Relaxed structures from a DFT study of the reaction ZnEt2 → ZnEt* + Et* (dissociative adsorption) on bare wurtzite ZnO(10-10)

They can include metastable forms and reference structures, such as a clean host or a free molecule. Learned potentials proposed many of the starting structures, and made any amorphous part.

A slab (C4H10O64Zn65), relaxed in r2SCAN+rVV10 with the first 64 atoms held:
143
Lattice="12.9027 0 0 0 10.3924 0 0 0 27.5" pbc="T T F"
O 1.611 1.972 6
O 4.837 1.972 6
O 8.062 1.972 6
O 11.288 1.972 6
O 1.611 7.168 6
O 4.837 7.168 6
O 8.062 7.168 6
O 11.288 7.168 6
Zn 1.607 0.163 6.344
Zn 4.833 0.163 6.344
Zn 8.059 0.163 6.344
Zn 11.284 0.163 6.344
Zn 1.607 5.359 6.344
Zn 4.833 5.359 6.344
Zn 8.059 5.359 6.344
Zn 11.284 5.359 6.344
Zn 3.224 2.578 6.815
Zn 6.45 2.578 6.815
Zn 9.675 2.578 6.815
Zn 12.901 2.578 6.815
Zn 3.224 7.774 6.815
Zn 6.45 7.774 6.815
Zn 9.675 7.774 6.815
Zn 12.901 7.774 6.815
O 3.22 4.541 6.964
O 6.446 4.541 6.964
O 9.671 4.541 6.964
O 12.897 4.541 6.964
O 3.22 9.737 6.964
O 6.446 9.737 6.964
O 9.671 9.737 6.964
O 12.897 9.737 6.964
O 0.003 1.941 8.765
O 3.228 1.941 8.765
O 6.454 1.941 8.765
O 9.68 1.941 8.765
O 0.003 7.137 8.765
O 3.228 7.137 8.765
O 6.454 7.137 8.765
O 9.68 7.137 8.765
Zn -0.001 5.179 8.878
Zn 3.225 5.179 8.878
Zn 6.45 5.179 8.878
Zn 9.676 5.179 8.878
Zn -0.001 10.376 8.878
Zn 3.225 10.376 8.878
Zn 6.45 10.376 8.878
Zn 9.676 10.376 8.878
Zn 1.616 2.556 9.675
Zn 4.841 2.556 9.675
Zn 8.067 2.556 9.675
Zn 11.293 2.556 9.675
Zn 1.616 7.752 9.675
Zn 4.841 7.752 9.675
Zn 8.067 7.752 9.675
Zn 11.293 7.752 9.675
O 1.612 4.53 9.758
O 4.838 4.53 9.758
O 8.064 4.53 9.758
O 11.289 4.53 9.758
O 1.612 9.726 9.758
O 4.838 9.726 9.758
O 8.064 9.726 9.758
O 11.289 9.726 9.758
O 11.295 7.126 11.547
O 1.61 1.934 11.564
O 4.84 1.929 11.562
O 8.065 1.935 11.56
O 11.296 1.935 11.557
Zn 1.613 5.166 11.638
Zn 4.84 5.159 11.642
Zn 8.061 5.165 11.636
Zn 11.293 5.158 11.636
O 1.596 7.141 11.572
O 4.843 7.135 11.568
O 8.072 7.136 11.561
Zn 1.624 10.351 11.635
Zn 8.047 10.354 11.629
Zn 11.298 10.357 11.624
Zn 4.842 10.344 11.65
Zn 3.225 2.583 12.438
Zn 6.453 2.581 12.442
Zn 9.686 2.581 12.438
Zn 3.219 7.776 12.44
Zn 12.898 2.586 12.453
O 0.003 4.542 12.549
O 9.675 4.535 12.534
Zn 6.465 7.775 12.454
Zn 9.701 7.773 12.459
Zn 12.871 7.77 12.487
O 0.004 9.736 12.533
O 9.675 9.738 12.508
O 3.225 4.542 12.552
O 6.453 4.541 12.556
O 3.226 9.736 12.566
O 6.455 9.736 12.573
O 9.687 1.935 14.343
O 9.697 7.148 14.328
O 3.222 1.94 14.355
O 6.461 1.933 14.358
O 12.89 1.938 14.362
O 3.221 7.145 14.361
O 6.464 7.149 14.374
O 12.864 7.156 14.384
Zn 0.019 10.36 14.435
Zn 9.656 10.358 14.396
Zn 3.225 5.178 14.5
Zn 6.457 5.181 14.503
Zn 9.681 5.185 14.458
Zn 12.9 5.184 14.484
Zn 3.221 10.367 14.517
Zn 6.479 10.358 14.529
Zn 1.605 2.765 14.958
Zn 4.843 2.756 14.959
Zn 8.076 2.767 14.95
Zn 1.592 7.948 14.968
Zn 8.098 7.929 15.016
Zn 4.84 7.962 14.968
Zn 11.284 2.745 15.066
O 11.285 9.728 15.226
O 1.608 4.573 15.316
O 4.841 4.565 15.312
O 8.078 4.573 15.314
O 11.285 4.582 15.308
O 1.596 9.761 15.337
O 4.846 9.771 15.327
Zn 11.268 7.712 15.372
O 8.107 9.757 15.351
H 8.861 6.517 16.884
H 10.201 2.103 17.046
H 11.992 2.026 17.125
H 11.272 6.359 17.17
Zn 11.048 9.517 17.156
C 10.819 7.335 17.407
C 11.062 1.955 17.713
C 9.318 7.127 17.676
H 8.759 8.066 17.752
H 11.339 7.599 18.337
C 10.971 0.602 18.422
H 11.072 2.818 18.387
H 9.136 6.573 18.601
H 10.047 0.552 19.004
H 11.791 0.506 19.14

A slab (C4H10O64Zn65), relaxed in r2SCAN+rVV10 with the first 64 atoms held:
143
Lattice="12.9027 0 0 0 10.3924 0 0 0 27.5" pbc="T T F"
O 1.611 1.972 6
O 4.837 1.972 6
O 8.062 1.972 6
O 11.288 1.972 6
O 1.611 7.168 6
O 4.837 7.168 6
O 8.062 7.168 6
O 11.288 7.168 6
Zn 1.607 0.163 6.344
Zn 4.833 0.163 6.344
Zn 8.059 0.163 6.344
Zn 11.284 0.163 6.344
Zn 1.607 5.359 6.344
Zn 4.833 5.359 6.344
Zn 8.059 5.359 6.344
Zn 11.284 5.359 6.344
Zn 3.224 2.578 6.815
Zn 6.45 2.578 6.815
Zn 9.675 2.578 6.815
Zn 12.901 2.578 6.815
Zn 3.224 7.774 6.815
Zn 6.45 7.774 6.815
Zn 9.675 7.774 6.815
Zn 12.901 7.774 6.815
O 3.22 4.541 6.964
O 6.446 4.541 6.964
O 9.671 4.541 6.964
O 12.897 4.541 6.964
O 3.22 9.737 6.964
O 6.446 9.737 6.964
O 9.671 9.737 6.964
O 12.897 9.737 6.964
O 0.003 1.941 8.765
O 3.228 1.941 8.765
O 6.454 1.941 8.765
O 9.68 1.941 8.765
O 0.003 7.137 8.765
O 3.228 7.137 8.765
O 6.454 7.137 8.765
O 9.68 7.137 8.765
Zn -0.001 5.179 8.878
Zn 3.225 5.179 8.878
Zn 6.45 5.179 8.878
Zn 9.676 5.179 8.878
Zn -0.001 10.376 8.878
Zn 3.225 10.376 8.878
Zn 6.45 10.376 8.878
Zn 9.676 10.376 8.878
Zn 1.616 2.556 9.675
Zn 4.841 2.556 9.675
Zn 8.067 2.556 9.675
Zn 11.293 2.556 9.675
Zn 1.616 7.752 9.675
Zn 4.841 7.752 9.675
Zn 8.067 7.752 9.675
Zn 11.293 7.752 9.675
O 1.612 4.53 9.758
O 4.838 4.53 9.758
O 8.064 4.53 9.758
O 11.289 4.53 9.758
O 1.612 9.726 9.758
O 4.838 9.726 9.758
O 8.064 9.726 9.758
O 11.289 9.726 9.758
O 11.304 7.127 11.549
O 1.612 1.936 11.566
O 4.851 1.933 11.569
O 8.06 1.937 11.557
O 11.298 1.941 11.561
Zn 1.608 5.167 11.642
Zn 4.838 5.155 11.642
Zn 8.054 5.162 11.636
Zn 11.299 5.16 11.635
O 1.585 7.143 11.58
O 4.834 7.133 11.566
O 8.058 7.133 11.556
Zn 1.629 10.351 11.637
Zn 8.034 10.361 11.615
Zn 11.316 10.362 11.62
Zn 4.849 10.35 11.651
Zn 3.231 2.582 12.44
Zn 9.675 2.599 12.428
Zn 3.213 7.777 12.44
Zn 6.455 7.775 12.449
Zn 9.695 7.76 12.439
Zn 0 2.592 12.456
Zn 6.464 2.577 12.473
O 9.677 4.548 12.528
Zn 12.866 7.771 12.514
O 0.013 9.736 12.538
O 9.672 9.725 12.452
O 3.221 4.542 12.551
O 6.449 4.537 12.556
O 0 4.551 12.568
O 3.236 9.737 12.565
O 6.46 9.736 12.584
O 9.671 1.955 14.319
O 9.685 7.132 14.305
Zn 9.652 10.389 14.295
O 3.228 1.942 14.36
O 6.486 1.928 14.387
O 12.899 1.949 14.37
O 3.209 7.146 14.362
O 6.443 7.139 14.366
O 12.827 7.168 14.435
Zn 3.226 5.176 14.499
Zn 6.456 5.166 14.5
Zn 9.678 5.17 14.457
Zn 12.881 5.191 14.513
Zn 0.035 10.37 14.451
Zn 3.243 10.368 14.516
Zn 6.508 10.351 14.539
Zn 4.857 2.744 14.966
Zn 11.275 2.735 15.032
Zn 1.615 2.777 14.964
Zn 1.579 7.943 14.976
Zn 8.08 7.894 15
Zn 4.826 7.962 14.967
Zn 8.09 2.744 15.096
O 11.268 9.768 15.164
O 1.604 4.586 15.317
O 4.838 4.556 15.311
O 8.074 4.582 15.321
O 11.271 4.562 15.333
Zn 11.208 7.817 15.33
O 8.162 9.727 15.34
O 1.618 9.76 15.325
O 4.87 9.77 15.334
H 8.17 1.309 16.684
H 8.665 6.539 16.771
H 10.787 1.731 17.028
Zn 10.395 9.688 16.986
H 11.075 6.742 17.156
C 10.461 7.625 17.422
C 8.691 1.676 17.587
H 8.653 2.771 17.638
C 9.019 7.13 17.629
C 10.114 1.118 17.664
H 8.312 7.947 17.805
H 8.071 1.3 18.404
H 10.912 7.887 18.389
H 8.932 6.441 18.475
H 10.506 1.264 18.674

A slab (C4H10O64Zn65), relaxed in r2SCAN+rVV10 with the first 64 atoms held:
143
Lattice="12.9027 0 0 0 10.3924 0 0 0 27.5" pbc="T T F"
O 1.611 1.972 6
O 4.837 1.972 6
O 8.062 1.972 6
O 11.288 1.972 6
O 1.611 7.168 6
O 4.837 7.168 6
O 8.062 7.168 6
O 11.288 7.168 6
Zn 1.607 0.163 6.344
Zn 4.833 0.163 6.344
Zn 8.059 0.163 6.344
Zn 11.284 0.163 6.344
Zn 1.607 5.359 6.344
Zn 4.833 5.359 6.344
Zn 8.059 5.359 6.344
Zn 11.284 5.359 6.344
Zn 3.224 2.578 6.815
Zn 6.45 2.578 6.815
Zn 9.675 2.578 6.815
Zn 12.901 2.578 6.815
Zn 3.224 7.774 6.815
Zn 6.45 7.774 6.815
Zn 9.675 7.774 6.815
Zn 12.901 7.774 6.815
O 3.22 4.541 6.964
O 6.446 4.541 6.964
O 9.671 4.541 6.964
O 12.897 4.541 6.964
O 3.22 9.737 6.964
O 6.446 9.737 6.964
O 9.671 9.737 6.964
O 12.897 9.737 6.964
O 0.003 1.941 8.765
O 3.228 1.941 8.765
O 6.454 1.941 8.765
O 9.68 1.941 8.765
O 0.003 7.137 8.765
O 3.228 7.137 8.765
O 6.454 7.137 8.765
O 9.68 7.137 8.765
Zn -0.001 5.179 8.878
Zn 3.225 5.179 8.878
Zn 6.45 5.179 8.878
Zn 9.676 5.179 8.878
Zn -0.001 10.376 8.878
Zn 3.225 10.376 8.878
Zn 6.45 10.376 8.878
Zn 9.676 10.376 8.878
Zn 1.616 2.556 9.675
Zn 4.841 2.556 9.675
Zn 8.067 2.556 9.675
Zn 11.293 2.556 9.675
Zn 1.616 7.752 9.675
Zn 4.841 7.752 9.675
Zn 8.067 7.752 9.675
Zn 11.293 7.752 9.675
O 1.612 4.53 9.758
O 4.838 4.53 9.758
O 8.064 4.53 9.758
O 11.289 4.53 9.758
O 1.612 9.726 9.758
O 4.838 9.726 9.758
O 8.064 9.726 9.758
O 11.289 9.726 9.758
O 1.614 1.939 11.565
O 4.85 1.935 11.569
O 8.064 1.938 11.56
O 11.294 1.94 11.56
Zn 1.611 5.164 11.641
Zn 4.839 5.154 11.643
Zn 8.059 5.161 11.638
Zn 11.296 5.158 11.638
O 1.596 7.138 11.571
O 4.833 7.131 11.563
O 8.067 7.134 11.562
O 11.299 7.126 11.551
Zn 1.632 10.356 11.631
Zn 4.843 10.352 11.647
Zn 8.039 10.36 11.621
Zn 11.302 10.359 11.624
Zn 3.231 2.583 12.442
Zn 9.679 2.599 12.437
Zn 3.215 7.778 12.442
Zn 6.452 7.776 12.438
Zn 6.465 2.579 12.469
Zn 12.899 2.591 12.452
O 9.677 4.551 12.542
Zn 9.7 7.76 12.455
Zn 12.878 7.771 12.49
O 0.014 9.735 12.518
O 9.667 9.724 12.476
O 0.001 4.547 12.561
O 3.224 4.542 12.554
O 6.451 4.538 12.557
O 3.232 9.738 12.566
O 6.453 9.737 12.574
O 9.68 1.954 14.33
O 9.693 7.134 14.344
Zn 9.642 10.386 14.34
O -0.001 1.95 14.365
O 3.228 1.942 14.36
O 6.48 1.939 14.387
O 3.214 7.147 14.362
O 6.445 7.136 14.354
O 12.863 7.154 14.395
Zn 0.042 10.374 14.419
Zn 3.225 5.179 14.501
Zn 6.46 5.165 14.504
Zn 9.675 5.166 14.482
Zn 12.891 5.182 14.504
Zn 3.23 10.368 14.516
Zn 6.476 10.364 14.527
Zn 8.075 7.928 14.946
Zn 1.615 2.774 14.967
Zn 4.851 2.753 14.969
Zn 1.589 7.945 14.986
Zn 4.833 7.96 14.966
Zn 8.092 2.745 15.074
Zn 11.283 2.731 15.055
O 11.279 9.753 15.128
O 1.608 4.582 15.324
O 4.838 4.564 15.314
O 8.071 4.575 15.335
O 11.281 4.564 15.333
Zn 11.26 7.806 15.295
O 8.118 9.742 15.322
O 1.605 9.764 15.33
O 4.852 9.767 15.333
H 8.516 1.217 16.77
H 11.122 1.695 16.967
H 11.038 6.662 17.02
Zn 10.834 9.655 17.091
H 0.506 7.635 17.394
C 11.218 7.641 17.51
C 9.055 1.603 17.649
C 10.505 1.107 17.683
H 8.984 2.698 17.683
C 12.616 7.594 18.149
H 10.44 7.607 18.282
H 8.491 1.22 18.502
H 10.947 1.344 18.655
H 12.774 6.681 18.728
H 12.79 8.444 18.813

A slab (C4H10O64Zn65), relaxed in r2SCAN+rVV10 with the first 64 atoms held:
143
Lattice="12.9027 0 0 0 10.3924 0 0 0 27.5" pbc="T T F"
O 1.611 1.972 6
O 4.837 1.972 6
O 8.062 1.972 6
O 11.288 1.972 6
O 1.611 7.168 6
O 4.837 7.168 6
O 8.062 7.168 6
O 11.288 7.168 6
Zn 1.607 0.163 6.344
Zn 4.833 0.163 6.344
Zn 8.059 0.163 6.344
Zn 11.284 0.163 6.344
Zn 1.607 5.359 6.344
Zn 4.833 5.359 6.344
Zn 8.059 5.359 6.344
Zn 11.284 5.359 6.344
Zn 3.224 2.578 6.815
Zn 6.45 2.578 6.815
Zn 9.676 2.578 6.815
Zn 12.901 2.578 6.815
Zn 3.224 7.774 6.815
Zn 6.45 7.774 6.815
Zn 9.676 7.774 6.815
Zn 12.901 7.774 6.815
O 3.22 4.541 6.964
O 6.446 4.541 6.964
O 9.672 4.541 6.964
O 12.897 4.541 6.964
O 3.22 9.737 6.964
O 6.446 9.737 6.964
O 9.672 9.737 6.964
O 12.897 9.737 6.964
O 0.003 1.941 8.765
O 3.228 1.941 8.765
O 6.454 1.941 8.765
O 9.68 1.941 8.765
O 0.003 7.137 8.765
O 3.228 7.137 8.765
O 6.454 7.137 8.765
O 9.68 7.137 8.765
Zn -0.001 5.179 8.878
Zn 3.225 5.179 8.878
Zn 6.45 5.179 8.878
Zn 9.676 5.179 8.878
Zn -0.001 10.376 8.878
Zn 3.225 10.376 8.878
Zn 6.45 10.376 8.878
Zn 9.676 10.376 8.878
Zn 1.616 2.556 9.675
Zn 4.841 2.556 9.675
Zn 8.067 2.556 9.675
Zn 11.293 2.556 9.675
Zn 1.616 7.752 9.675
Zn 4.841 7.752 9.675
Zn 8.067 7.752 9.675
Zn 11.293 7.752 9.675
O 1.612 4.53 9.758
O 4.838 4.53 9.758
O 8.064 4.53 9.758
O 11.289 4.53 9.758
O 1.612 9.726 9.758
O 4.838 9.726 9.758
O 8.064 9.726 9.758
O 11.289 9.726 9.758
O 11.295 7.126 11.548
O 1.61 1.934 11.564
O 4.84 1.929 11.562
O 8.065 1.935 11.56
O 11.296 1.935 11.557
Zn 1.613 5.166 11.638
Zn 4.84 5.159 11.642
Zn 8.062 5.165 11.637
Zn 11.293 5.158 11.636
O 1.596 7.141 11.572
O 4.843 7.135 11.568
O 8.072 7.136 11.561
Zn 1.624 10.351 11.634
Zn 8.047 10.354 11.629
Zn 11.298 10.357 11.624
Zn 4.842 10.344 11.65
Zn 3.225 2.582 12.438
Zn 6.453 2.581 12.441
Zn 9.686 2.581 12.438
Zn 3.219 7.776 12.44
Zn 12.898 2.586 12.453
O 0.003 4.543 12.55
O 9.675 4.536 12.535
Zn 6.465 7.775 12.454
Zn 9.702 7.773 12.46
Zn 12.871 7.77 12.487
O 0.005 9.736 12.533
O 9.675 9.738 12.508
O 3.225 4.542 12.552
O 6.453 4.541 12.557
O 3.226 9.736 12.566
O 6.455 9.736 12.573
O 9.687 1.935 14.343
O 9.697 7.149 14.328
O 3.222 1.94 14.355
O 6.461 1.933 14.358
O 12.89 1.939 14.363
O 3.221 7.146 14.361
O 6.464 7.149 14.375
O 12.865 7.157 14.385
Zn 0.02 10.36 14.434
Zn 9.656 10.358 14.396
Zn 3.225 5.178 14.5
Zn 6.457 5.181 14.504
Zn 9.681 5.186 14.459
Zn 12.9 5.184 14.485
Zn 3.221 10.367 14.518
Zn 6.479 10.358 14.529
Zn 1.605 2.765 14.957
Zn 4.843 2.756 14.959
Zn 8.077 2.767 14.95
Zn 1.592 7.948 14.968
Zn 8.098 7.929 15.017
Zn 4.84 7.962 14.967
Zn 11.284 2.746 15.066
O 11.285 9.728 15.226
O 1.608 4.573 15.316
O 4.841 4.565 15.312
O 8.078 4.573 15.315
O 11.285 4.583 15.309
O 1.596 9.762 15.338
O 4.846 9.771 15.327
Zn 11.268 7.712 15.374
O 8.107 9.757 15.351
H 8.858 6.521 16.886
H 12.002 2.028 17.127
H 10.21 2.107 17.057
H 11.268 6.357 17.173
Zn 11.053 9.52 17.154
C 10.819 7.335 17.407
C 11.075 1.955 17.72
C 9.316 7.133 17.675
H 8.76 8.075 17.745
H 11.339 7.599 18.337
C 10.986 0.6 18.425
H 11.089 2.816 18.397
H 9.132 6.586 18.604
H 10.066 0.549 19.013
H 11.81 0.5 19.137

A slab (C4H10O64Zn65), relaxed in r2SCAN+rVV10 with the first 64 atoms held:
143
Lattice="12.9027 0 0 0 10.3924 0 0 0 27.5" pbc="T T F"
O 1.611 1.972 6
O 4.837 1.972 6
O 8.062 1.972 6
O 11.288 1.972 6
O 1.611 7.168 6
O 4.837 7.168 6
O 8.062 7.168 6
O 11.288 7.168 6
Zn 1.607 0.163 6.344
Zn 4.833 0.163 6.344
Zn 8.059 0.163 6.344
Zn 11.284 0.163 6.344
Zn 1.607 5.359 6.344
Zn 4.833 5.359 6.344
Zn 8.059 5.359 6.344
Zn 11.284 5.359 6.344
Zn 3.224 2.578 6.815
Zn 6.45 2.578 6.815
Zn 9.675 2.578 6.815
Zn 12.901 2.578 6.815
Zn 3.224 7.774 6.815
Zn 6.45 7.774 6.815
Zn 9.675 7.774 6.815
Zn 12.901 7.774 6.815
O 3.22 4.541 6.964
O 6.446 4.541 6.964
O 9.671 4.541 6.964
O 12.897 4.541 6.964
O 3.22 9.737 6.964
O 6.446 9.737 6.964
O 9.671 9.737 6.964
O 12.897 9.737 6.964
O 0.003 1.941 8.765
O 3.228 1.941 8.765
O 6.454 1.941 8.765
O 9.68 1.941 8.765
O 0.003 7.137 8.765
O 3.228 7.137 8.765
O 6.454 7.137 8.765
O 9.68 7.137 8.765
Zn -0.001 5.179 8.878
Zn 3.225 5.179 8.878
Zn 6.45 5.179 8.878
Zn 9.676 5.179 8.878
Zn -0.001 10.376 8.878
Zn 3.225 10.376 8.878
Zn 6.45 10.376 8.878
Zn 9.676 10.376 8.878
Zn 1.616 2.556 9.675
Zn 4.841 2.556 9.675
Zn 8.067 2.556 9.675
Zn 11.293 2.556 9.675
Zn 1.616 7.752 9.675
Zn 4.841 7.752 9.675
Zn 8.067 7.752 9.675
Zn 11.293 7.752 9.675
O 1.612 4.53 9.758
O 4.838 4.53 9.758
O 8.064 4.53 9.758
O 11.289 4.53 9.758
O 1.612 9.726 9.758
O 4.838 9.726 9.758
O 8.064 9.726 9.758
O 11.289 9.726 9.758
O 1.635 7.118 11.537
O 1.618 1.95 11.566
O 4.841 1.925 11.561
O 8.077 1.93 11.568
O 11.283 1.941 11.562
Zn 1.629 5.154 11.638
Zn 4.831 5.174 11.643
Zn 8.064 5.163 11.642
Zn 11.281 5.164 11.637
O 8.068 7.143 11.576
O 11.283 7.132 11.554
O 4.808 7.151 11.583
Zn 1.659 10.374 11.602
Zn 11.242 10.366 11.602
Zn 4.841 10.338 11.651
Zn 8.073 10.344 11.657
Zn 3.239 2.589 12.449
Zn 6.456 2.581 12.438
Zn 12.895 2.613 12.424
Zn 0.028 7.73 12.443
Zn 6.438 7.777 12.447
O 0.001 9.705 12.381
Zn 9.683 2.586 12.473
O 6.447 4.543 12.546
O 0.002 4.556 12.534
Zn 3.177 7.77 12.526
Zn 9.693 7.775 12.47
O 3.23 4.545 12.574
O 9.673 4.546 12.559
O 3.218 9.742 12.575
O 6.457 9.738 12.57
O 9.691 9.741 12.597
Zn 12.882 10.347 14.173
O 12.9 1.919 14.324
O 0.039 7.181 14.31
O 3.223 1.911 14.36
O 6.452 1.945 14.359
O 9.711 1.932 14.385
O 3.137 7.201 14.432
O 6.441 7.151 14.373
O 9.704 7.171 14.399
Zn 0.011 5.23 14.467
Zn 3.203 5.23 14.522
Zn 6.451 5.178 14.496
Zn 9.691 5.191 14.504
Zn 3.211 10.331 14.505
Zn 6.459 10.368 14.524
Zn 9.746 10.357 14.553
Zn 1.61 2.761 14.924
Zn 4.828 2.772 14.954
Zn 8.08 2.754 14.96
Zn 4.802 7.937 14.99
Zn 8.06 7.964 14.975
Zn 11.321 2.753 15.058
Zn 11.353 7.91 15.055
O 1.595 4.553 15.309
O 4.826 4.581 15.301
O 8.07 4.567 15.299
O 11.312 4.584 15.296
O 1.513 9.775 15.284
O 4.831 9.759 15.33
O 8.099 9.778 15.329
O 11.435 9.777 15.35
Zn 1.568 7.704 15.566
Zn 0.478 10.217 16.767
H 12.057 6.238 16.946
H 10.935 1.527 17.013
H 12.269 2.703 17.283
H 11.775 7.966 17.317
C 0.985 7.344 17.44
C 12.382 7.078 17.573
C 11.674 1.901 17.739
H 1.532 6.45 17.756
H 1.29 8.129 18.145
C 12.557 0.752 18.237
H 11.1 2.377 18.539
H 12.076 6.827 18.596
H 11.95 0.022 18.778
H 0.403 1.125 18.938

A slab (C4H10O64Zn65), relaxed in r2SCAN+rVV10 with the first 64 atoms held:
143
Lattice="12.9027 0 0 0 10.3924 0 0 0 27.5" pbc="T T F"
O 1.611 1.972 6
O 4.837 1.972 6
O 8.062 1.972 6
O 11.288 1.972 6
O 1.611 7.168 6
O 4.837 7.168 6
O 8.062 7.168 6
O 11.288 7.168 6
Zn 1.607 0.163 6.344
Zn 4.833 0.163 6.344
Zn 8.059 0.163 6.344
Zn 11.284 0.163 6.344
Zn 1.607 5.359 6.344
Zn 4.833 5.359 6.344
Zn 8.059 5.359 6.344
Zn 11.284 5.359 6.344
Zn 3.224 2.578 6.815
Zn 6.45 2.578 6.815
Zn 9.675 2.578 6.815
Zn 12.901 2.578 6.815
Zn 3.224 7.774 6.815
Zn 6.45 7.774 6.815
Zn 9.675 7.774 6.815
Zn 12.901 7.774 6.815
O 3.22 4.541 6.964
O 6.446 4.541 6.964
O 9.671 4.541 6.964
O 12.897 4.541 6.964
O 3.22 9.737 6.964
O 6.446 9.737 6.964
O 9.671 9.737 6.964
O 12.897 9.737 6.964
O 0.003 1.941 8.765
O 3.228 1.941 8.765
O 6.454 1.941 8.765
O 9.68 1.941 8.765
O 0.003 7.137 8.765
O 3.228 7.137 8.765
O 6.454 7.137 8.765
O 9.68 7.137 8.765
Zn -0.001 5.179 8.878
Zn 3.225 5.179 8.878
Zn 6.45 5.179 8.878
Zn 9.676 5.179 8.878
Zn -0.001 10.376 8.878
Zn 3.225 10.376 8.878
Zn 6.45 10.376 8.878
Zn 9.676 10.376 8.878
Zn 1.616 2.556 9.675
Zn 4.841 2.556 9.675
Zn 8.067 2.556 9.675
Zn 11.293 2.556 9.675
Zn 1.616 7.752 9.675
Zn 4.841 7.752 9.675
Zn 8.067 7.752 9.675
Zn 11.293 7.752 9.675
O 1.612 4.53 9.758
O 4.838 4.53 9.758
O 8.064 4.53 9.758
O 11.289 4.53 9.758
O 1.612 9.726 9.758
O 4.838 9.726 9.758
O 8.064 9.726 9.758
O 11.289 9.726 9.758
O 1.635 7.118 11.537
O 1.619 1.95 11.566
O 4.842 1.925 11.561
O 8.077 1.93 11.568
O 11.284 1.941 11.562
Zn 1.629 5.154 11.638
Zn 4.831 5.174 11.643
Zn 8.063 5.163 11.641
Zn 11.281 5.164 11.637
O 8.068 7.143 11.576
O 11.283 7.133 11.554
O 4.808 7.151 11.584
Zn 1.659 10.373 11.602
Zn 11.243 10.365 11.603
Zn 4.841 10.337 11.651
Zn 8.073 10.344 11.657
Zn 3.239 2.589 12.449
Zn 6.457 2.581 12.438
Zn 12.895 2.613 12.423
Zn 0.029 7.731 12.444
Zn 6.438 7.777 12.447
O 0.002 9.705 12.383
Zn 9.683 2.586 12.472
O 6.447 4.543 12.546
O 0.002 4.555 12.535
Zn 3.177 7.77 12.527
Zn 9.693 7.775 12.469
O 3.23 4.546 12.574
O 9.673 4.546 12.558
O 3.218 9.742 12.576
O 6.457 9.738 12.57
O 9.691 9.74 12.597
Zn 12.882 10.348 14.176
O 12.901 1.919 14.323
O 0.039 7.18 14.31
O 3.224 1.912 14.36
O 6.453 1.945 14.359
O 9.711 1.932 14.384
O 3.137 7.202 14.434
O 6.441 7.151 14.372
O 9.704 7.17 14.398
Zn 0.01 5.229 14.467
Zn 3.203 5.231 14.523
Zn 6.45 5.179 14.496
Zn 9.691 5.19 14.503
Zn 3.212 10.331 14.506
Zn 6.459 10.369 14.524
Zn 9.745 10.358 14.552
Zn 1.611 2.763 14.922
Zn 4.829 2.772 14.954
Zn 8.081 2.755 14.959
Zn 4.803 7.937 14.99
Zn 8.061 7.964 14.974
Zn 11.322 2.751 15.06
Zn 11.353 7.91 15.053
O 1.595 4.554 15.31
O 4.825 4.582 15.301
O 8.07 4.568 15.3
O 11.311 4.583 15.296
O 1.514 9.775 15.285
O 4.831 9.76 15.331
O 8.099 9.778 15.329
O 11.434 9.777 15.349
Zn 1.567 7.704 15.567
Zn 0.483 10.214 16.771
H 12.067 6.223 16.949
H 10.942 1.53 17.005
H 12.278 2.704 17.283
H 11.766 7.95 17.309
C 0.982 7.352 17.442
C 12.382 7.069 17.571
C 11.679 1.903 17.735
H 1.538 6.467 17.767
H 1.276 8.145 18.143
C 12.556 0.751 18.236
H 11.101 2.379 18.533
H 12.076 6.821 18.595
H 11.944 0.022 18.774
H 0.399 1.123 18.942
